HSE06 hybrid DFT predicts that B on N's site next to Mg on B's site in h-BN (space group P63/mmc) (at the measured lattice, charge +2, spin 1/2, about Cs symmetry, nucleus: Mg with 3 N at 2.15 to 2.18 Å and 1 B at 2.28 Å, part of the defect, 2.28 Å from the atom with the most spin) (remark: the sign means little, as η is near 1) has a magnesium-25 quadrupole coupling constant eQV_zz/h of 11.7 MHz and a quadrupole asymmetry parameter of 0.92.
r2SCAN meta-GGA gives an In atom (with a share of the trapped electrons; neighbours O at 2.19, 2.22, 2.26, 2.29 and 2.64 Å; nearest metal Ga at 2.66 Å; 1.75 Å from the defect) at an O vacancy (charge 0; the missing O was bonded to 1 In and 2 Ga; nearest metals In at 1.8 Å, Ga at 1.8 Å, Ga at 2.7 Å, Ga at 3.0 Å and In at 3.6 Å) in a-InGaO (In:Ga = 2:1) (remark: not checked against measurements; a learned potential made the glass; the structure isn't a minimum in HSE06; it may ionize in a larger cell; with the core hole its sign may differ) an initial-state indium 1s core-electron binding energy minus its mean value in the film without defects of 0.24 eV and an In 1s binding energy shift without final-state effects, relative to the same atom in the absence of the defect of 0.18 eV.
HSE06 hybrid DFT gives O interstitial in low-density amorphous InGaZnO₄ (5.53 g/cm³) (remark: a learned potential made the glass; not checked against measurements; it may sooner change its charge at some sites; a lower hop is often missed) a standard deviation over sites of the lowest single-hop barrier (charge -2, the spare oxide ion moves on) of 0.35 eV.
RPBE//rev-vdW-DF2 gives the reaction Ru(C2H5)Cp(CO)2* → Ru(C2H5)(CO)2* + (Cp)* on Ru(0001) precovered with 3.8 NH per nm² (periodic surface cell of 1.59 square nanometres) (remark: DFT didn't follow the whole path) a transition-state energy relative to the gas-phase reactant of 0.93 eV.
ωB97X-D3(BJ) gives the transition state of the gas-phase protolysis Ta(CH3)(NH2)2Cl2 + NH3 → Ta(NH2)3Cl2 + CH4 (singlet path) a bond-breaking Ta···C distance of 2.49 Å, a Mayer bond order of the scissile tantalum–carbon bond of 0.48, a bond-breaking H···N distance of 1.31 Å, a Mayer bond order of the scissile hydrogen–nitrogen bond of 0.41, a Ta-N distance (forming bond) of 2.16 Å and a Mayer bond order between the bond-forming Ta and N atoms of 0.71.
harmonic transition-state theory on RPBE//rev-vdW-DF2 gives the reaction SiH2Cl2* → SiHCl2* + H* on Si-terminated NiSi2(111) precovered with 5.2 CH2CHCH2 per nm² (1.15 nm² cell) (remark: the layer has a lower arrangement that the search missed; the barrier may be too high, as the path starts above the reactants' lowest state; the surface itself rearranges; the layer rearranges into a higher form than its reference, and a lower one may exist; the search may have missed a lower arrangement of the layer) a log10 of the reactive sticking coefficient at 300 °C, neglecting site blocking by the layer of -30.3.
HSE06 hybrid DFT gives an O vacancy near the interface of SiO₂ on polar GaN surfaces (1.1 Å into the amorphous SiO2 from interface 2, the N face, (000-1), of GaN against SiO2, total charge 0, reaction: Si-Si + HF → Si-F + H-Si) (remark: one path at one site in one model; more than one step, with one saddle converged; not checked against measurements) a forward activation energy of 2.03 eV and a reverse energy barrier of 1.88 eV.
PBEsol ΔSCF on r2SCAN+rVV10 geometries predicts that an F atom (bonded to S; F-S 1.57 Å; one of 2 alike) of intact adsorbed SF4 on bare Cu(111) (coverage 1.14 per nm²) (remark: its lab check passed, but had no case like this) has a F 1s binding energy (referenced to the Fermi level, calibrated to one measured line) of 686.44 eV.